Computed values

bare RuAl(110) following nitrogen adsorption, 12.0 × 10¹⁴ cm⁻² N added, 1.00 nm² cell / r²SCAN+rVV10 (remark: a rebuilt layer, which a real surface needn't reach; from a provisional projection; r2SCAN+rVV10's magnetism here may be an artefact) / mean ICOHP of the intact back bonds to Ru before the modification (lifted surface Al bonded to 3 N of the added atoms) -2.08 eV / mean ICOHP of the intact back bonds to Ru after the modification (lifted surface Al bonded to 3 N of the added atoms) -0.58 eV
F-covered Ru(0001) at a coverage of 11.9 F atoms/nm², starting from the clean surface, 0.76 nm² cell / r²SCAN+rVV10 (remark: from a provisional projection) / mean ICOHP of the intact back bonds to Ru before the modification (surface Ru bonded to 2 F of the added atoms) -1.57 eV / mean ICOHP of the intact back bonds to Ru after the modification (surface Ru bonded to 2 F of the added atoms) -1.42 eV